Computed values

Calculations on an Al atom (bonded to 5 O at 1.84 to 2.21 Å and 1 As at 2.59 Å; bonded to the added O; 1.3 Å into the amorphous Al2O3 from the interface) at an As dangling bond (backed by one Al, one Ga and one In) with added OH (charge -2; 0.1 Å into the In0.5Ga0.5As from the interface) in a stack of As-terminated In0.5Ga0.5As(001) capped with Al2O3 with PBEsol ΔSCF on HSE06 geometries (remark: atoms' shifts narrowly missed their lab check; one small model of the interface; the alloy is an ordered stand-in; the passivant doesn't stay bonded at the defect; the defect has rebonded away from its first site; the frozen core made Al's shifts 12% off in test molecules) yield an Al 2p core-level shift (CLS) referenced to the same atom in the defect-free cell of -0.69 eV, an initial-state contribution to the Al 2p core-level shift relative to the same atom without the defect of -0.73 eV and a final-state relaxation contribution to the Al 2p BE shift vs. the same atom with no defect of 0.04 eV.